Computed values

Within LAK on r2SCAN geometries, an O atom (bonded to 2 Ga and 2 Zn; to 2 Ga and 1 Zn without the defect; 2.56 Å from the defect) at an O vacancy holding one H (charge -1; as H on metal; the missing O was bonded to 1 In and 2 Ga; nearest metals Ga at 1.7 Å, Ga at 1.8 Å, In at 2.5 Å, Ga at 3.4 Å and Zn at 3.4 Å) in a-InGaZnO4 obtained at a quenching rate of 270 K ps⁻¹ (remark: such values missed their lab check; a learned potential made the glass; metals trap two of the electrons, and in HSE06 such forms are almost never as stable as charge +1; includes a lasting rearrangement of the glass) is found to have a quadrupole coupling C_Q of ¹⁷O of 3.24 MHz. An O atom (bonded to 3 In and 1 Ga; 3.94 Å from the defect) at interstitial H (charge -1; as H on metal; nearest metals In at 1.8 Å, Ga at 2.1 Å, In at 2.3 Å, Ga at 3.3 Å and In at 3.4 Å) in amorphous In-Ga oxide (In:Ga = 1:1) was studied in HSE06 on r2SCAN geometries (remark: such values missed their lab check; a learned potential made the glass; usually not the lowest form at this charge; the sign means little, as η is near 1), where its quadrupole coupling C_Q of ¹⁷O equals -1.88 MHz. Within HSE06 on r2SCAN geometries, an O atom (bonded to 2 In and 1 Zn at 1.88 to 2.17 Å) in amorphous phase of In-Ga-Zn-O with 2:1:2 cation stoichiometry (defect-free quenched configuration #1) (remark: such values missed their lab check; a learned potential made the glass) is found to have a quadrupole coupling C_Q of ¹⁷O of 2.84 MHz. Within r²SCAN, an O atom (bonded to 1 In and 3 Zn; 3.37 Å from the defect) at interstitial H (charge -1; as H on metal; nearest metals Zn at 1.7 Å, In at 1.9 Å, Ga at 2.9 Å, Zn at 3.4 Å and Zn at 3.5 Å) in amorphous phase of In-Ga-Zn-O with 1:1:2 cation stoichiometry (remark: such values missed their lab check; a learned potential made the glass; usually not the lowest form at this charge) is found to have a quadrupole coupling C_Q of ¹⁷O of -3.62 MHz and a field-gradient asymmetry η of 0.88. Within r²SCAN, an O atom (bonded to 1 In and 1 Ga; 2.94 Å from the defect) at an O vacancy (charge 0; the missing O was bonded to 2 In, 1 Ga and 1 Zn; nearest metals In at 1.7 Å, Zn at 1.9 Å, In at 2.5 Å, Ga at 2.6 Å and Zn at 3.5 Å) in amorphous phase of In-Ga-Zn-O with 4:2:3 cation stoichiometry (remark: such values missed their lab check; a learned potential made the glass; it may ionize in a larger cell) is found to have a quadrupole coupling C_Q of ¹⁷O of 4.92 MHz and a field-gradient asymmetry η of 0.45. Within LAK on r2SCAN geometries, an O atom (bonded to 2 In and 1 Ga; 3.79 Å from the defect) at interstitial H (charge +1; as a hydroxyl; nearest metals Ga at 2.4 Å, In at 2.5 Å, Ga at 2.5 Å, In at 2.5 Å and In at 2.6 Å) in non-crystalline In-Ga oxide of metal composition In:Ga = 3:1 (remark: such values missed their lab check; a learned potential made the glass; the structure isn't a minimum in HSE06) is found to have a quadrupole coupling C_Q of ¹⁷O of 5.19 MHz. An O atom (bonded to 1 In, 1 Ga and 1 Zn; 2.84 Å from the defect) at an O vacancy holding one H (charge +1; as H on metal; the missing O was bonded to 2 Ga and 1 Zn; nearest metals Ga at 1.9 Å, Zn at 1.9 Å, Ga at 2.4 Å, Ga at 3.7 Å and Zn at 3.9 Å) in amorphous phase of In-Ga-Zn-O with 1:3:2 cation stoichiometry was studied in LAK on r2SCAN geometries (remark: such values missed their lab check; a learned potential made the glass), where its quadrupole coupling C_Q of ¹⁷O equals 5.03 MHz. Within r²SCAN, an O atom (bonded to 2 Ga and 1 Zn; 3.63 Å from the defect) at interstitial H (charge -1; as a hydroxyl; nearest metals In at 2.6 Å, In at 2.6 Å, Ga at 2.6 Å, In at 3.0 Å and In at 3.1 Å) in amorphous phase of In-Ga-Zn-O with 2:1:1 cation stoichiometry (remark: such values missed their lab check; a learned potential made the glass; it may ionize in a larger cell; metals trap two of the electrons, and in HSE06 such forms are almost never as stable as charge +1; includes a lasting rearrangement of the glass) is found to have a quadrupole coupling C_Q of ¹⁷O of 4.37 MHz and a field-gradient asymmetry η of 0.47. An O atom (bonded to 3 In and 1 Zn; 3.29 Å from the defect) at interstitial H (charge -1; as a hydroxyl; nearest metals Zn at 2.4 Å, Zn at 2.6 Å, Zn at 2.7 Å, Zn at 2.7 Å and Zn at 2.9 Å) in non-crystalline In-Zn oxide of metal composition In:Zn = 1:1 was studied in r²SCAN (remark: such values missed their lab check; a learned potential made the glass; it may ionize in a larger cell; metals trap two of the electrons, and in HSE06 such forms are almost never as stable as charge +1; includes a lasting rearrangement of the glass), where its quadrupole coupling C_Q of ¹⁷O equals 2.04 MHz and its field-gradient asymmetry η equals 0.63. Within r²SCAN, an O atom (bonded to 4 In; 3.51 Å from the defect) at interstitial H (charge -1; as H on metal; nearest metals In at 1.8 Å, In at 2.2 Å, In at 2.8 Å, In at 3.4 Å and In at 3.5 Å) in amorphous In2O3 (remark: such values missed their lab check; a learned potential made the glass; usually not the lowest form at this charge) is found to have a quadrupole coupling C_Q of ¹⁷O of 3.38 MHz and a field-gradient asymmetry η of 0.64. Within r2SCAN with semicore states, an O atom (bonded to 1 Ga and 3 Zn at 1.87 to 2.08 Å) in non-crystalline Ga-Zn oxide of metal composition Ga:Zn = 1:1 (defect-free quenched configuration #1) (remark: such values missed their lab check; a learned potential made the glass) is found to have a quadrupole coupling C_Q of ¹⁷O of 3.03 MHz. Within HSE06 on r2SCAN geometries, an O atom (of a hydroxyl; neighbours In at 2.08 Å (which has 5 O), In at 2.26 Å (6 O), In at 2.59 Å (5 O); H at 0.986 Å; 0.99 Å from the defect) at interstitial H (charge -1; as a hydroxyl; nearest metals In at 2.6 Å, In at 2.6 Å, In at 2.7 Å, Ga at 2.8 Å and In at 2.8 Å) in amorphous phase of In-Ga-Zn-O with 2:2:1 cation stoichiometry (remark: such values missed their lab check; a learned potential made the glass; it may ionize in a larger cell; metals trap two of the electrons, and in HSE06 such forms are almost never as stable as charge +1) is found to have a quadrupole coupling C_Q of ¹⁷O of -5.12 MHz and a field-gradient asymmetry η of 0.81.